Simulation summary

YCuIn in P-62m, (10-10) surface, 6.4 Å film by GGA-PBEsol → surface formation energy 1.5 J/m^2
(101)-oriented Au2SiTe4 surface in I-42m, 5.2 Å thick film by HSE (remark: doubtful: it includes the strain energy of another functional's geometry) → surface formation energy 0.2 J/m^2
(100)-oriented trimanganese silicide surface in Pmmn, 8.2 Å thick film by r²SCAN (remark: doubtful: it includes the strain energy of another functional's geometry) → surface formation energy 2.2 J/m^2
(110)-oriented AgCu3 surface in P4/mmm, 5.7 Å thick film by HSE (remark: doubtful: it includes the strain energy of another functional's geometry) → surface formation energy 1.2 J/m^2